a-HfO$_{2}$ (6.7 OH/nm²), reaction Ru(tmm)(CO)3 → Ru(tmm)(CO)2* + CO (Ru(tmm)(CO)3 = tricarbonyl(trimethylenemethane)ruthenium) at a full inhibitor layer of bis(dimethylamino)dimethylsilane (bound by SiMe2(NMe2)2 + H* → SiC4H12N* + C2H7N; 1.7 per nm²), less one molecule per cell,, 1.19 nm² supercell / rev-vdW-DF2//r²SCAN+rVV10 (remark: not checked against measurements; one patch of a glass that a learned potential made) / ΔE$_{rxn}$ (separated reactants → adsorbed products) 0.23 eV / overall energy change of reaction from isolated reactants to isolated products 0.66 eV